Calculated properties

LDA predicts that MgCuSTe (space group Cc) (remark: doubtful: it includes the strain energy of another functional's geometry) has an energy relative to the composition-weighted average of Cu2STe and Mg2STe in their I-42d forms of 81.65 meV per atom.